* Y$_{3}$GaN (space group R$\bar{3}$m, No. 166), Si$_{\mathrm{Ga}}$, 1 in every 7 substituted: r²SCAN ΔE$_{sub}$ 0.3 eV
* TiCoSi (space group P$\bar{6}$2m, No. 189), Cd$_{\mathrm{Si}}$ (next to 3 Co and 6 Ti), 1 in every 9 substituted: SOGGA11 (remark: doubtful: it includes the strain energy of another functional's geometry) ΔE$_{sub}$ 3.4 eV
* InGa$_{2}$Al$_{4}$N$_{7}$ (space group R3m, No. 160), C$_{\mathrm{N}}$ (site 5 of 7), 1 in every 21 substituted: HSE (remark: doubtful: it includes the strain energy of another functional's geometry) ΔE$_{sub}$ 3.9 eV
* Ga$_{4}$AlPSb$_{4}$ (space group R3m, No. 160), Si$_{\mathrm{Ga}}$ (site 3 of 4), 1 in every 12 substituted: r²SCAN ΔE$_{sub}$ 1.5 eV
* Hf2PtS6 (space group P-3m1), I substituting for S (site 3 of 3), 1 in 24: optB86b-vdW (remark: doubtful: it includes the strain energy of another functional's geometry) ΔE$_{sub}$ 0.9 eV
* Co$_{8}$Ge$_{5}$Si$_{3}$ (space group R3, No. 146), Pd$_{\mathrm{Co}}$ (site 4 of 4), 1 in every 16 substituted: GGA-PBEsol ΔE$_{sub}$ 0.3 eV
* CoCrO$_{4}$ (space group C2/c, No. 15), vanadium substitutional on Cr, 1 in every 6 substituted: r2SCAN+rVV10 (remark: doubtful: it includes the strain energy of another functional's geometry) ΔE$_{sub}$ -0.9 eV
* Ir$_{2}$ZnGa (space group Fm$\bar{3}$m, No. 225), Sn$_{\mathrm{Ga}}$, 1 in every 8 substituted: r2SCAN+SOC (remark: doubtful: it includes the strain energy of another functional's geometry) ΔE$_{sub}$ 0.7 eV
* AuCu$_{2}$Zn (space group Pmm2, No. 25), Ag$_{\mathrm{Zn}}$, 1 in every 8 substituted: HSE ΔE$_{sub}$ 0.5 eV
* AgC$_{2}$N$_{2}$H$_{4}$S (space group P$\bar{1}$, No. 2), P$_{\mathrm{N}}$ (2-fold site), 1 in every 12 substituted: rev-vdW-DF2 (remark: doubtful: it includes the strain energy of another functional's geometry) ΔE$_{sub}$ 1.6 eV
* Cu$_{2}$C$_{3}$S$_{3}$ (space group P$\bar{1}$, No. 2), Ge$_{\mathrm{C}}$ (site 3 of 3), 1 in every 12 substituted: GGA-PBEsol ΔE$_{sub}$ 2.2 eV
* Cd$_{2}$ZnS$_{3}$ (space group P6$_{3}$mc, No. 186), Hg$_{\mathrm{Zn}}$, 1 in every 6 substituted: MACE-MPA-0 (machine-learned potential) ΔE$_{sub}$ 1.1 eV